DFT results

With GFN1-xTB (tight binding), we obtain for Al1 Ga2 In3 N6 (P1) a cell volume per atom of 14.8 A^3/atom.
With PET-OMat-S (machine-learned potential), we obtain for CdHgZn3S5 (R3m) a cell volume per atom of 22.6 A^3/atom.
Calculations on Al2 S1 Se1 (P6_3mc) with PBE+D3(BJ) yield a cell volume per atom of 22.9 A^3/atom.
With rVV10, we obtain for Al1 B1 N2 (Amm2) a cell volume per atom of 11.1 A^3/atom.
With DFT-PBEsol, we obtain for Pb2 S2 Sn1 Te1 (C2) a cell volume per atom of 27.5 A^3/atom.
With DFT-PBE, we obtain for Ge2 Pb1 Si1 (R3m) a cell volume per atom of 27.2 A^3/atom.
Calculations on C2 In1 Mg1 Sc1 (P-4m2) with rSCAN yield a cell volume per atom of 16.0 A^3/atom.
With rigid-ion Morse (force field), we obtain for Co1 Mg1 O5 Zn3 (Imm2) a cell volume per atom of 9.2 A^3/atom.